First-principles data

Compound  Case  Method  Remark  Energy relative to the bulk monoclinic (P21/c) phase and free H2O at 0 K [meV per cation]
freestanding (010)-oriented Hf₀.₅Zr₀.₅O₂ thin film 8 cation layers thick, cut from the ferroelectric orthorhombic Pca2_1 phase  polar axis c, Hf and Zr in alternate planes, with 2 H2O taken up on each face per 27 Å² cell  r2SCAN+rVV10  not checked against measurements  11.2